We ran r²SCAN on ordered Mg0.25Hg0.75S [P-43m, cubic] and found that its calculated minimum direct band gap is 0.774 eV.
When CuAu-ordered Ga2PAs [P-4m2] (+1% biaxial strain in the (001) plane) is calculated with HSE06@PBE, the calculated minimum direct band gap is 1.773 eV. In the lab, GaP0.5As0.5 (alloy, F-43m) shows a smallest direct gap of 2.04 eV (polycrystal, 1e+17 carriers per cm³, 300 K, electroreflectance).
When wurtzite AlAs [P63mc] (-1% uniaxial strain along [0001]) is calculated with PBEsol, the calculated minimum direct band gap is 1.632 eV. When unstrained AlAs (zinc blende, F-43m) is measured, the smallest direct gap is 3.03 eV (300 K).
When Bi2GeO5 [Cmc2_1, orthorhombic] (under biaxial strain of +1% in the (100) plane) is calculated with r²SCAN+D3(BJ), the calculated minimum direct band gap is 2.977 eV. In experiments on Bi2GeO5 (orthorhombic, Cmc21), the optical gap is 3.35 eV (powder, nanostructure, from absorption edge near 370 nm, nanosheet microflowers, UV-vis diffuse reflectance).
We ran DD-RSH-CAM on C5H3I2N [Fmm2, orthorhombic] and found that its calculated minimum direct band gap is 5.901 eV.
We ran PBEsol0 on Pb3SSe2 [P-3m1, trigonal] and found that its calculated minimum direct band gap is 1.192 eV.
When C17H15NO4 [P1, triclinic] (under biaxial strain of -1% in the (001) plane) is calculated with r²SCAN+D3(BJ), the calculated minimum direct band gap is 2.704 eV.
When Mg3Pb3Se5Te [P3m1, trigonal] is calculated with r²SCAN, the calculated minimum direct band gap is 1.499 eV.
When In3Ga4SbAs6 [R3m, rhombohedral] (under biaxial strain of +2% in the (0001) plane) is calculated with HSE06, the calculated minimum direct band gap is 0.171 eV.
When ordered AlAs0.375Sb0.625 [R3m, rhombohedral] (pressure: 2 GPa) is calculated with HSE06, the calculated minimum direct band gap is 1.230 eV.
We ran rev-vdW-DF2 on MgSn2O3 [C2/m, monoclinic] and found that its calculated minimum direct band gap is 2.148 eV.
When BaGa2B2O7 [Cmcm, orthorhombic] (under biaxial strain of -4.5% in the (001) plane) is calculated with PBEsol, the calculated minimum direct band gap is 4.186 eV.
We ran HSE06 on SrSe2 [Pnnm] and found that its calculated minimum direct band gap is 2.596 eV.
We ran LDA on Ag2Zn2AlGaSe6 [P1, triclinic] (under uniaxial strain of -4.5% in the [010] direction, other dimensions fixed) and found that its calculated minimum direct band gap is 0.368 eV.
We ran evGW0@r²SCAN on Rb2CdGeSe4 [I-4, tetragonal] and found that its calculated minimum direct band gap is 3.163 eV.
We ran HSEsol on C2N2 [Pbca] and found that its calculated minimum direct band gap is 6.221 eV.